Calculated properties

At the r2SCAN+D3(BJ)-ATM level, P substituting for O (2-fold site) in RbIO3 (Pmn21) (1 in 24) shows a substitutional energy of 4.88 eV.
According to r2SCAN meta-GGA, Hg incorporated on the Cd sublattice (HgCd) in wurtzite cadmium selenide (P63mc) (site fraction 1/18) has a substitutional energy of 1.06 eV.
According to DFT (PBEsol), Bi incorporated on the Ge sublattice (BiGe) in ThFe2Ge2 (I4/mmm) (site fraction 1/10) has a substitutional energy of 2.04 eV.
At the r2SCAN meta-GGA level, Fe substituting for Mo (site 1 of 3) in WMo3SSe7 (Pm) (1 in 12) (remark: doubtful: it includes the strain energy of another functional's geometry) shows a substitutional energy of 2.89 eV.